DFT results

GGA-PBEsol predicts that ZrGe₂N₄ [R3m] has a conduction-band effective mass of 0.15 m0.
r2SCAN meta-GGA predicts that NiAl₄ [R-3m] has a ρph(300 K) in the ab plane of 5.773 μΩ-cm, a 300 K lattice-scattering resistivity along c of 5.228 μΩ-cm, an EPC constant λ of 0.332 and a conduction-electron mean free path at room temperature of 17.43 nm.
GGA-PBEsol gives cubic perovskite CsMgCl₃ [Pm-3m] a static relative permittivity of 8.
MACE-MPA-0+D3(BJ) (machine-learned potential) gives Na₇TaO₆ [R3] (remark: without LO-TO splitting) a highest Γ-point phonon frequency of 673 cm-1.
r2SCAN+D3(BJ)-ATM predicts that Nb₄Mo₃Pt [Pmmm] has an electronic DOS in a window of about ±0.4 eV centered on the Fermi energy of 0.674 states/eV per atom.
PET-MAD-S 1.6 (machine-learned potential) predicts that Al₃BP₃Sb [Amm2] has an enthalpy of formation of -0.4 eV atom⁻¹.
MACE-MPA-0 (machine-learned potential) predicts that Cd2HgSSe2 [P3m1] has an average volume per atom of 29 Å3/atom.
GGA-PBEsol predicts that CaTa₂O₆ [P4/mmm] (with the lattice vectors of SrTa₂O₆) has an average nearest-neighbour interatomic distance of 2.049 angstrom and an average of the 12 shortest interatomic distances from the Ca site of 2.707 angstrom.
GGA-PBEsol gives Lu₃LiAl₂ [P4/mmm] a c33 of 64.36 GPa, a c44 of 57.76 GPa, a Poisson's ratio from the Hill-averaged bulk and shear moduli of 0.225, a longitudinal acoustic velocity (polycrystalline average) of 3.632 km/s, a polycrystalline shear wave velocity of 2.165 km/s and a θD from the mean sound velocity of 256.4 K.
HSE06 hybrid DFT predicts that Rh₅Au₄ [I4/mmm] has an average volume per atom of 15 Å3/atom.
r2SCAN+D3(BJ) gives Sc₄Se₃SCl₄ [Fmm2] (+2% isotropic strain within the (001) plane) an average volume per atom of 25 Å3/atom.
MACE-MPA-0+D3(BJ) (machine-learned potential) predicts that Se₂O [C2] has an average volume per atom of 24 Å3/atom.
GGA-PBEsol gives WAu₅ [R32] an enthalpy of formation of 0.3 eV atom⁻¹.
r2SCAN meta-GGA gives Ga₂Al₅N₇ [R3m] a reciprocal of the direction-averaged inverse hole effective mass of 0.704 m0.
HSE06 hybrid DFT gives W2GaC [Cm] a computed bandgap of 0.0 eV.
OFR2 predicts that Ba₂LuO₃Cl [P4/nmm] has a reciprocal of the direction-averaged inverse hole effective mass of 1.490 m0.